Li₂MnGeSe₄ (space group I4̄2m), up-up-down magnetic order | PBEsol | ⟨d_NN⟩: 2.423 Å
TiHf₂NbO₈ (space group Cm), -1.2% [001] uniaxial strain | SevenNet-l3i5 (machine-learned potential) | atomic volume: 13.4 Å³/atom